First-principles data

rhombohedral InBi3Sb6 in R-3m
functional: r²SCAN+rVV10, from the Fermi surface
⟨ωp⟩: 7.53 eV